Computed values

Within DFT (r2SCAN), Ac2O4Pt (space group Cmce) is found to have an electron effective mass m* of 2.20 m_e.
Cl8CsMn2Pb (space group P-3) was studied in r²SCAN+U+rVV10, where its nearest-neighbour Mn–Cl distance equals 2.28 Å, its nearest-neighbour Pb–Cl distance equals 2.74 Å and its nearest-neighbour Cs–Cl distance equals 3.75 Å.
La8MgZn2 (space group C2/m) was studied in DFT (r2SCAN), where its spectral width of the indefinite-permittivity range equals 0.00 eV and its avg. Im ε_inter for λ from 800 to 2500 nm equals 55.
Within DFT (r2SCAN), PRhTi (space group Pnma) is found to have a ρλ along the worst axis of 110 ×10⁻¹⁶ Ω m².
Within DFT (r2SCAN), CoSn8 (space group P-62m) is found to have an abs. cross section per particle volume (small sphere in water, 400–700 nm) of 7.7 μm²/μm³ and an abs. cross section per particle volume (small sphere in water, 700–1350 nm) of 2.1 μm²/μm³.
C12H32Br2CoO10 (space group P-1) was studied in r²SCAN+rVV10, where its EFG tensor eigenvalue Vzz for Co equals -11.4 ×10²¹ V/m², its η of the EFG at Co equals 0.48, its unsigned quadrupole coupling constant (QCC) of Co equals 115 MHz, its highest nuclear quadrupole resonance frequency of cobalt equals 24.1 MHz, its EFG tensor eigenvalue Vzz for Br equals 11.2 ×10²¹ V/m² and its η of the EFG at Br equals 0.34.
PdPtIn2 (space group P4/mmm) was studied in DFT (r2SCAN), where its absorptive part of the interband relative permittivity at 3 eV equals 8.6 and its absorptive part of the interband relative permittivity at 5 eV equals 8.0.
Within DFT (r2SCAN), NbCoRh (space group Cmcm) is found to have an unsigned quadrupole coupling constant (QCC) of Co of 5.90 MHz, a highest nuclear quadrupole resonance frequency of cobalt of 1.20 MHz, an EFG tensor eigenvalue Vzz for Rh of -6.23 ×10²¹ V/m² and a η of the EFG at Rh of 0.51.
NiAlS2 (space group I212121) was studied in r²SCAN shifted to the HSE06 gap, where its computed offset of the absorption onset above the band gap equals 0.40 eV, its threshold energy for direct absorption of 10 per micrometer equals 2.13 eV and its ideal PCE at 0.5 μm absorber thickness (direct transitions only) equals 16.5 %.
C6H9IS3 (space group P-1) was studied in r²SCAN+rVV10, where its electron effective mass m* equals 4.00 m_e.
BaF8LiNp (space group I-4) was studied in DFT (r2SCAN), where its local magnetic moment on Np equals 1.80 μ_B.
Within DFT (r2SCAN), Ge2MgSm2 (space group P4/mbm) is found to have an EFG tensor eigenvalue Vzz for Mg of -0.39 ×10²¹ V/m², a η of the EFG at Mg of 0.00, an unsigned quadrupole coupling constant (QCC) of Mg of 1.90 MHz, a highest nuclear quadrupole resonance frequency of magnesium of 0.569 MHz, an EFG tensor eigenvalue Vzz for Ge of 9.13 ×10²¹ V/m² and a η of the EFG at Ge of 0.95.
BiCa2IrO6 (space group P21/c) was studied in hybrid DFT (HSE06), where its largest sphere-integrated Ir moment magnitude equals 0.90 μ_B and its largest sphere-integrated O moment magnitude equals 0.12 μ_B.
Within DFT (r2SCAN), ordered Zr0.5Ti0.5Nb2 (space group P2/m) is found to have a CIELAB lightness of 81, an a* value of 3, a CIE 1976 b* coordinate of 4 and a CIELAB chroma C* of 5.
Bi2Cs3In (space group Ibam) was studied in r²SCAN shifted to the HSE06 gap + spin-orbit coupling, where its refractive index at 589 nm for light polarized along a equals 3.21, its refractive index nb at 589 nm equals 2.75 and its nc(589 nm) equals 3.17.
Within r²SCAN+U, AgCu3Ni4O12 (space group Im-3) is found to have an enthalpy of formation of -0.70 eV atom⁻¹.